Computed values

When In$_{4}$Au$_{3}$Ca$_{2}$Ge$_{2}$ in Cmmm is calculated with r²SCAN, the per-atom electron population of the occupied Au(5d) states is 9.6, the mean energy of the filled gold 5d states measured from the Fermi level is -5.27 eV, the per-atom electron population of the occupied In(5s) states is 1.2, the mean energy of the filled indium 5s states measured from the Fermi level is -5.74 eV, the per-atom electron population of the occupied In(5p) states is 2.2 and the mean energy of the filled indium 5p states measured from the Fermi level is -3.48 eV.
When AlVB in Cmcm is calculated with r²SCAN, the per-atom electron population of the occupied V(3d) states is 4.0, the mean energy of the filled vanadium 3d states measured from the Fermi level is -2.14 eV, the per-atom electron population of the occupied Al(3p) states is 2.2, the mean energy of the filled aluminum 3p states measured from the Fermi level is -4.13 eV, the per-atom electron population of the occupied B(2p) states is 2.6 and the mean energy of the filled boron 2p states measured from the Fermi level is -4.89 eV.
When SnPdCu$_{2}$Se$_{4}$ in I$\bar{4}$2m is calculated with r²SCAN, the per-atom electron population of the occupied Sn(5p) states is 2.0, the per-atom electron population of the occupied Se(4p) states is 4.6 and the mean energy of the filled selenium 4p states measured from the Fermi level is -3.75 eV.
When Rb$_{2}$NpP$_{2}$O$_{8}$ in P$\bar{3}$ is calculated with r²SCAN+U, the per-atom electron population of the occupied Rb(4p) states is 6.0, the barycentre of the filled part of the Rb 4p band referenced to the valence band edge E$_{v}$ is -9.42 eV, the per-atom electron population of the occupied Np(6d) states is 1.4, the barycentre of the filled part of the Np 6d band referenced to the valence band edge E$_{v}$ is -4.48 eV, the per-atom electron population of the occupied Np(5f) states is 3.7 and the barycentre of the filled part of the Np 5f band referenced to the valence band edge E$_{v}$ is -0.80 eV.
When C$_{9}$H$_{14}$N$_{4}$O in P$\bar{1}$ is calculated with r²SCAN+rVV10, the per-atom electron population of the occupied C(2p) states is 2.8, the barycentre of the filled part of the C 2p band referenced to the valence band edge E$_{v}$ is -5.19 eV, the per-atom electron population of the occupied H(1s) states is 0.7, the barycentre of the filled part of the H 1s band referenced to the valence band edge E$_{v}$ is -5.61 eV, the per-atom electron population of the occupied O(2p) states is 4.1 and the barycentre of the filled part of the O 2p band referenced to the valence band edge E$_{v}$ is -5.94 eV.
We ran r²SCAN on IrSr$_{2}$K$_{3}$O$_{6}$ in C2/m and found that its per-atom electron population of the occupied K(3p) states is 5.9, its barycentre of the filled part of the K 3p band referenced to the valence band edge E$_{v}$ is -14.10 eV, its per-atom electron population of the occupied Ir(5d) states is 6.4, its barycentre of the filled part of the Ir 5d band referenced to the valence band edge E$_{v}$ is -4.23 eV, its per-atom electron population of the occupied O(2p) states is 5.1 and its barycentre of the filled part of the O 2p band referenced to the valence band edge E$_{v}$ is -2.99 eV.
When Nb$_{9}$O$_{25}$P in I$\bar{4}$ is calculated with r²SCAN, the per-atom electron population of the occupied Nb(4d) states is 2.5, the barycentre of the filled part of the Nb 4d band referenced to the valence band edge E$_{v}$ is -3.74 eV, the per-atom electron population of the occupied P(3p) states is 1.0, the barycentre of the filled part of the P 3p band referenced to the valence band edge E$_{v}$ is -5.31 eV, the per-atom electron population of the occupied O(2p) states is 4.8 and the barycentre of the filled part of the O 2p band referenced to the valence band edge E$_{v}$ is -2.48 eV.
We ran r²SCAN on IrSnP in P21/c and found that its per-atom electron population of the occupied Ir(5d) states is 8.0, its mean energy of the filled iridium 5d states measured from the Fermi level is -3.31 eV, its per-atom electron population of the occupied Sn(5s) states is 1.5, its mean energy of the filled tin 5s states measured from the Fermi level is -6.87 eV, its per-atom electron population of the occupied Sn(5p) states is 2.4 and its mean energy of the filled tin 5p states measured from the Fermi level is -3.23 eV.
We ran r²SCAN on Ag$_{2}$PdSr$_{4}$ in C2/m and found that its per-atom electron population of the occupied Pd(4d) states is 9.8, its mean energy of the filled palladium 4d states measured from the Fermi level is -2.81 eV, its per-atom electron population of the occupied Ag(4d) states is 9.9 and its mean energy of the filled silver 4d states measured from the Fermi level is -4.97 eV.
When C$_{10}$H$_{9}$Cl$_{2}$HgN$_{3}$ in P$\bar{1}$ is calculated with r²SCAN+rVV10, the per-atom electron population of the occupied Hg(5d) states is 10, the barycentre of the filled part of the Hg 5d band referenced to the valence band edge E$_{v}$ is -5.83 eV, the per-atom electron population of the occupied C(2p) states is 2.7, the barycentre of the filled part of the C 2p band referenced to the valence band edge E$_{v}$ is -5.32 eV, the per-atom electron population of the occupied N(2p) states is 3.6 and the barycentre of the filled part of the N 2p band referenced to the valence band edge E$_{v}$ is -5.29 eV.
We ran r²SCAN+rVV10 on Rb3NdDy2S6 in C2/m and found that its per-atom electron population of the occupied Rb(4p) states is 6.0, its barycentre of the filled part of the Rb 4p band referenced to the valence band edge E$_{v}$ is -10.07 eV, its per-atom electron population of the occupied Nd(5d) states is 1.8, its per-atom electron population of the occupied Dy(5d) states is 1.8, its per-atom electron population of the occupied S(3p) states is 4.9 and its barycentre of the filled part of the S 3p band referenced to the valence band edge E$_{v}$ is -1.35 eV.
When C$_{38}$H$_{30}$N$_{2}$O$_{2}$ in P$\bar{1}$ is calculated with r²SCAN+rVV10, the per-atom electron population of the occupied C(2p) states is 2.8, the barycentre of the filled part of the C 2p band referenced to the valence band edge E$_{v}$ is -4.28 eV, the per-atom electron population of the occupied H(1s) states is 0.7, the barycentre of the filled part of the H 1s band referenced to the valence band edge E$_{v}$ is -5.40 eV, the per-atom electron population of the occupied O(2p) states is 4.7 and the barycentre of the filled part of the O 2p band referenced to the valence band edge E$_{v}$ is -3.56 eV.